Calculations on the 12 non-hydroxyl O atoms (those within 4 Å of the defect) at interstitial H (charge +1; as a hydroxyl; nearest metals Zn at 2.4 Å, In at 2.6 Å, Zn at 2.8 Å, In at 2.9 Å and In at 2.9 Å) in amorphous ternary oxide containing indium and zinc in a mole ratio of 2 to 1 with DFT (r2SCAN) (remark: not checked against measurements; a learned potential made the glass; without the cell's charged background, about 0.2 eV higher per unit of positive charge) yield a mean initial-state O 1s core-level shift (CLS) in binding energy vs. the same atoms without the defect of 0.14 eV.